With r2SCAN (our DFT code, on a learned potential's structure, mesh ang: 32), we obtain for the Ru (10-12) grain boundary a grain boundary energy of 1.02 J/m2.
Calculations on O2 on the aluminum (111) surface at an oxygen coverage of 3/8 monolayer (oxygen placed next to the pair) with BEEF-vdW (Quantum ESPRESSO) yield a barrier to O2 dissociation of 0.00 eV, an E_ads(O2, dissociative) of -9.91 eV and a work function Φ before O2 reaches the surface of 4.34 eV.